Simulation summary

amorphous hydrogenated silicon with 10 at.% hydrogen content (simulated as H₁₂Si₁₀₈), reaction Si-Si + HCl → Si-Cl + H-Si of one molecule with one Si-Si bond, for one 2.41 Å bond taken as typical, between an attacked Si with 4 Si nearest neighbours and a leaving Si with 4, at 90°, 107° and 118° to the bond
functional: transition-state theory on r2SCAN+rVV10
remark: not checked against measurements; a learned potential made the glass; other bonds change too; some cells of the glass have a lower form; the highest of 2 saddles; no tunnelling or back reaction
log10 of the rate per bond in s⁻¹ (in equilibrium with the gas at 1 bar, 400 °C): 2.3
log10 of the rate per bond in s⁻¹ (in equilibrium with the gas at 1 bar, 900 °C): 4.1

non-crystalline Al₃O₃N, reaction Al-N + NH3 → Al-NH2 + H-N of one molecule with one Al-N bond, reaction at Al having 2 Al–O and 2 Al–N bonds, cleaving a representative 1.92 Å bond to N that is 4-fold coordinated by Al at 100°, 101° and 113° to the cleaved bond
functional: transition-state theory on r2SCAN+rVV10
remark: not checked against measurements; a learned potential made the glass; other bonds change too; the search is unsure in glasses with a metal; rough, as the saddle's unstable mode wasn't resolved; includes a lasting rearrangement of the glass; no tunnelling or back reaction
log10 of the rate per bond in s⁻¹ (in equilibrium with the gas at 1 bar, 400 °C): -21.7
log10 of the rate per bond in s⁻¹ (in equilibrium with the gas at 1 bar, 900 °C): -10.5

amorphous SrTiO3, reaction Ti-O + H2 → Ti-H + H-O of one molecule with one Ti-O bond, at one 1.74 Å bond picked as typical, with the attacked Ti bonded to 5 O, and the leaving O to 1 Ti and 3 Sr at angles of 111°, 127° and 142° to the bond
functional: transition-state theory on r2SCAN+rVV10
remark: not checked against measurements; a learned potential made the glass; other bonds change too; the search is unsure in glasses with a metal; reducing the cations instead may be far more favourable; the attacked bond doesn't fully break; no tunnelling or back reaction
log10 of the rate per bond in s⁻¹ (in equilibrium with the gas at 1 bar, 400 °C): -5.6
log10 of the rate per bond in s⁻¹ (in equilibrium with the gas at 1 bar, 900 °C): -0.4

non-crystalline LaAlO₃, reaction Al-O + H2 → Al-H + H-O of one molecule with one Al-O bond, single site picked for low TS energy, d(Al–O) = 1.76 Å, attacked Al coordination 4 O, leaving O coordination 1 Al + 3 La, angles to the bond at that O = 84°, 123°, 131°
functional: transition-state theory on r2SCAN+rVV10
remark: not checked against measurements; a learned potential made the glass; other bonds change too; may be several orders of magnitude too high; the search is unsure in glasses with a metal; the attacked bond doesn't fully break; a higher saddle may lie on the way; no tunnelling or back reaction
log10 of the rate per bond in s⁻¹ (in equilibrium with the gas at 1 bar, 25 °C): -11.0